L12 Al3Li(111) with a flat, clean surface, smallest surface unit cell
functional: DFT-r2SCAN
remark: not checked against measurements
interband reflection probability of electrons: 0.35

reaction Ru(CH2CHCHCH)(PhEt)* → Ru(PhEt)* + CH2CHCHCH* on Ru(10-11), PhEt: ethylbenzene
functional: rev-vdW-DF2
remark: the saddle has no imaginary mode on a rigid slab; the barrier may be too low, as DFT didn't follow the whole path
d_TS(Ru-C), breaking bond: 2.85 Å
net QTAIM charge on the adsorbate in the transition state: -0.80 e
ZPE difference between transition state and initial state: -0.02 eV

ferroelectric LiTaO3 [R3c], Mo on Li's site
functional: DFT-HSE06
remark: a further charge may be stable
maximum stable charge state, q_max: 5 e
lowest stable defect charge state: -1 e

[1-10]-axis Σ11 (332) symmetric tilt CSL boundary with aluminum solute atoms in body-centred cubic molybdenum, Mo-site substitution, solute areal density 4.3 nm⁻²
functional: r2SCAN + Landauer transport
remark: this method missed its lab check on pure metals' clean boundaries; may not be converged
solute-induced increase in specific grain boundary resistance: -0.037 fΩ m²
resistance–area product (RA): 0.877 fΩ m²
average electron reflection coefficient: 51.4 %
area-normalised Landauer conductance, G/A: 0.5858 ×10¹⁵ S/m²